Calculated properties

La2Co3 in Cmce / r2SCAN+rVV10 / total magnetic moment per atom 0.49 μ_B/atom
monoclinic MgNiV₄O₈ in Cc, No. 9 / PBE+U / total magnetic moment per atom 0.00 μ_B/atom
tetragonal Co₂Cu in I4/mmm, No. 139 / DFT (PBEsol) / total magnetic moment per atom 1.15 μ_B/atom
tetragonal HfVS₄ in P-4m2, No. 115 / DFT (PBE) / total magnetic moment per atom 0.17 μ_B/atom
orthorhombic Mg₅CuO₆ in Cmmm, No. 65 / DFT (PBEsol) / total magnetic moment per atom 0.04 μ_B/atom
NiPS3 in C2/m, -0.5% biaxial strain in the (001) plane / SCAN / total magnetic moment per atom 0.00 μ_B/atom
Mn2Co4GaGe in R-3m / DFT-LDA / total magnetic moment per atom 1.14 μ_B/atom
rhombohedral InVO₃ in R3c, No. 161 / revPBE / total magnetic moment per atom 0.40 μ_B/atom
trigonal ordered VS₁.₅Se₀.₅ in P3m1, No. 156 / r2SCAN meta-GGA / total magnetic moment per atom 0.31 μ_B/atom
monoclinic Sr₂LaCo₃O₇ in P2, No. 3 / r2SCAN meta-GGA / total magnetic moment per atom 0.61 μ_B/atom
trigonal In₂MnGeTe₅ in P3m1, No. 156 / DFT (PBEsol) / total magnetic moment per atom 0.49 μ_B/atom
tetragonal Fe₂CoAu in P4/mmm, No. 123, -3% biaxial strain in the (110) plane / DFT (PBE) / total magnetic moment per atom 1.78 μ_B/atom
trigonal Mo₄Mn₂TlO₁₇ in P-3m1, No. 164 / PBE+U / total magnetic moment per atom 0.29 μ_B/atom
Ti2CrMoAl12 in P4/mmm, +1.5% uniaxial strain along [100] / DFT (PBEsol) / total magnetic moment per atom 0.10 μ_B/atom
cubic CoF₃ in Pm-3m, No. 221 / DFT (PBEsol) / total magnetic moment per atom 0.83 μ_B/atom
hexagonal CoCu in P-6m2, No. 187 / revTPSS / total magnetic moment per atom 0.79 μ_B/atom
L21 Co₂MnSb / DFT (PBE) / total magnetic moment per atom 1.49 μ_B/atom
CdMnSe2 in Pm / LDA (VWN) / total magnetic moment per atom 0.00 μ_B/atom
cubic MnZn in Pm-3m, No. 221 / revPBE (remark: not the ground state) / total magnetic moment per atom 1.64 μ_B/atom
wolframite NiWO₄, -1.5% uniaxial strain along [001] / DFT (PBEsol) / total magnetic moment per atom 0.33 μ_B/atom
tetragonal CoNiAl₂ in P4/mmm, No. 123 / DFT-LDA / total magnetic moment per atom 0.06 μ_B/atom
monoclinic SrNiSi₂O₆ in C2/c, No. 15 / DFT (PBE) / total magnetic moment per atom 0.20 μ_B/atom
hcp Ni / DFT (PBEsol) / total magnetic moment per atom 0.64 μ_B/atom; vs observed: Ni (fcc, Fm-3m): saturation moment per atom = 0.61 μB
orthorhombic Bi₂Cr₂Mn₂O₉ in Pbam, No. 55 / r2SCAN meta-GGA / total magnetic moment per atom 0.93 μ_B/atom